DFT results

compound & case & theory & remark & d_min(Mo_molecule–Ru_surface) [angstrom] & z(Mo, precursor) − z(top heavy atom, undisturbed layer) [angstrom] & net charge of the adsorbed molecule by Bader charge analysis [e] \\
\hline
bare Ru(10-10) & MoCl5 adsorbed on a full inhibitor layer of (dimethylamino)trimethylsilane (bound by SiMe3(NMe2) → SiC5H14N* + ½ H2; 2.2 per nm²), 0.92 nm² cell & r2SCAN+rVV10 & r2SCAN+rVV10's magnetism here may be an artefact & 2.64 & -3.9 & -1.29 \\